We ran GFN1-xTB (tight binding) on Si3C2Ge (P3m1) (at 6 GPa) and found that its cell volume per atom is 14.3 Å³ per atom. When ordered In0.25Ga0.25Al0.5N (No. 187) (at 2 gigapascals) is calculated with r2SCAN, the hole conductivity effective mass (directional harmonic mean) is 0.601 m_0. We ran PBE on antifluorite magnesium plumbide (+1% uniaxial deformation along [110]) (remark: without LO-TO splitting) and found that its maximum zone-center phonon frequency (no LO-TO splitting) is 218 cm-1. When ordered Zr0.5Ti0.5TaIr2Si2 (No. 6) ((001) in-plane biaxial strain of -2%) is calculated with PBE, the cell volume per atom is 14.8 Å³ per atom. When ordered MoS1.5Se0.5 (No. 12) is calculated with LDA (remark: doubtful), the m_e* is 0.56 m_0. When TaCuAl (Cmmm) is calculated with WC, the calculated E_gap is 0.00 eV. We ran GFN1-xTB (tight binding) on ordered Sn0.125Ge0.625Si0.25 (No. 160) ((0001) in-plane biaxial strain of +0.75%) and found that its calculated E_gap is 0.00 eV. We ran PBE+D3(BJ) on ordered BiScSe1.5Te1.5 (No. 8) (at 3 gigapascals) and found that its cell volume per atom is 25.2 Å³ per atom.